crystal	symmetry	system	method	remark	result
substitutional In on the Si site with added H near the SiO2/Si(001) interface	-	depth in Si = 3.6 Å, relative to interface 1	HISS	one site in one model; shallow levels aren't counted	stable defect charge state q from VBM to CBM of Si 0.00 e
the aqueous cleavage of the Si-N bond of SiF-NH at a corner of the cage Si4(NH)6, whose other corners bear H (a cluster model of silicon nitride) by HF	-	3 further explicit waters, etchant at 1 mol/L, an alternative to the lowest path found, associative path	ωB97M-V/SMD//B3LYP-D4	this method missed its lab check; ωB97M-V's Si-N barriers are far below those from measured etch rates	free energy of activation ΔG_act (25 °C, max. rise from reactants or any prior minimum) 44.5 kJ mol⁻¹
Zr2InN	P6_3/mmc	DFT-r2SCAN optimised crystal structure	r2SCAN + Boltzmann transport with a constant relaxation time	this method missed its lab check on Hall coefficients for a constant mean free path	ordinary R_H (B ∥ a, B → 0, 295 K) -6.65 ×10⁻¹⁰ m³/C; low-field ordinary Hall coefficient R_H at 295 K for B ∥ c -5.30 ×10⁻¹⁰ m³/C; ordinary R_H at 295 K (low-field limit, directional average, negative if electron-like) -6.20 ×10⁻¹⁰ m³/C
gas-phase reaction Al(NH2)2(NMe2) → Al(NH2)(NMe2) + NH2	-	-	a collision-limit estimate on r2SCAN-D4//PBE0-D3(BJ)	not checked against measurements	log10 of the upper limit to the high-pressure-limit rate constant (s⁻¹) at 200 °C -28.1; log10 of the upper limit to the high-pressure-limit rate constant (s⁻¹) at 300 °C -20.0; log10 of the upper limit to the high-pressure-limit rate constant (s⁻¹) at 400 °C -14.4
bare Ru(0001) surface	-	N atom (in H3NSi3; bonded to 3 Si, and to Ru of the surface) of reacted trisilylamine (split into H6NSi3 (on Ru) and 3 × H (on Ru)), at a coverage of 0.99/nm²	PBEsol ΔSCF on r2SCAN+rVV10 geometries	its lab check passed, but had no case like this; other products may be lower	N 1s BE (vs. E_F, one-point calibration to experiment) 397.46 eV
amorphous In-Zn-O with In:Zn = 1:1	-	In atom (neighbours O at 2.06, 2.08, 2.15, 2.31 and 2.35 Å; nearest metal Zn at 2.94 Å; 5.23 Å from the defect) at an O vacancy (charge +1; the missing O was bonded to 2 In and 3 Zn; nearest metals Zn at 1.9 Å, In at 2.2 Å, Zn at 2.4 Å, Zn at 2.6 Å and In at 2.6 Å)	HSE06 on r2SCAN geometries	a learned potential made the glass; it may ionize in a larger cell; this form is never the stable one in HSE06	s-orbital spin population in the atom's PAW sphere 0.003 electrons; n_p↑ − n_p↓ within the atomic PAW sphere 0.001 electrons; atomic d spin population ρ_d within the PAW radius 0.000 electrons
unimolecular decomposition of AsO2H(g) to As(O)H(g) and O(g)	-	-	B2GP-PLYP-D3(BJ)//ωB97X-D3(BJ)	not checked against measurements	bond dissociation energy at 0 K 3.58 eV
a (110) superlattice of perovskite SrTiO3 and LaAlO3	-	2 and 2 cation planes in turn, stress-free, space group P2/m	HSE06 on r2SCAN+rVV10 geometries	not checked against measurements	calculated VBM–CBM gap 3.93 eV
imidazole adsorbed on Si(100)-(2×1), with one Cl on each dimer atom	-	adsorbed without dissociation, 0.85/nm²	rev-vdW-DF2//r2SCAN+rVV10	not checked against measurements; a bond of the surface opens	E_ads (negative for stable adsorption) -0.50 eV
clean Si-Co-Si trilayer-terminated CoSi2(111)	-	surface Co atom (bonded to 7 Si, and to Zn of the adsorbate; 0.6 Å below the adsorbate-free surface's top heavy atom) beside reacted ZnMe2 (split into CH3Zn (on Co) and CH3 (on Si)), at a coverage of 0.91/nm²	r2SCAN on r2SCAN+rVV10 geometries	other products may be lower	Bader atomic charge q(Co) in the electronic ground state -1.18 e; q_Bader(Co) with the core hole (hole charge included) -0.86 e
hafnium oxide	Pca2_1	Ti_Hf, net spin moment: 0 μB for charge 0, 1 μB for charge -1	HSE	such barriers missed their lab check, and real ones can be far lower	classical electron-capture energy barrier from the crossing of the configuration-coordinate curves, initial charge 0 0.37 eV; non-radiative electron-capture barrier by Marcus theory, starting from charge state 0 0.37 eV; classical thermal barrier for hole capture from the 1D configuration-coordinate model, starting charge state -1 2.19 eV; hole capture barrier from Marcus theory (initial charge state -1) 1.59 eV
germanium (100)-(2×1) surface with one OH group and one hydrogen atom per dimer and the groups lined up on one side of the row	-	band of the antisymmetric C-H stretch of CH3 bonded to N (the 2nd highest in wavenumber of 3 such; one mode per cell) at the reacting site after the step O-H* + Hf(NEtMe)4 → O-Hf(NEtMe)3* + HNEtMe, lateral cell size 1.3 nm²	GGA-PBEsol	not checked against measurements; the product may have lower forms; rough, from few k-points	in-plane IR intensity per cell (x + y) 25 km/mol